DFT results

MoAl5 (space group P6322) was studied in r²SCAN, where its minimum Al–Al interatomic distance equals 2.74 angstrom and its Mo–Al nearest-neighbor distance equals 2.74 angstrom.
Electrons as charge carriers in Al2GeO (space group I-42d) was studied in r²SCAN with spin–orbit coupling (remark: The undoped crystal's own electrons and holes change the coefficient by 10 μV/K or more up to 10²⁰ per cm³ at 300 K, up to 10²⁰ at 600 K and up to 10²⁰ at 900 K, and the second set's often at heavier doping and lower temperature too. Those values, of which some even have their sign reversed, hang on the overlap, and on giving electrons and holes the same relaxation time. r2SCAN can close a real gap. HSE06 gives these bands no gap), where its S at carrier concentration 1e+18 cm⁻³ and T = 300 K equals 10 uV/K, its S at carrier concentration 1e+19 cm⁻³ and T = 300 K equals 10 uV/K, its S at carrier concentration 1e+20 cm⁻³ and T = 300 K equals 6 uV/K and its S at carrier concentration 1e+21 cm⁻³ and T = 300 K equals -15 uV/K.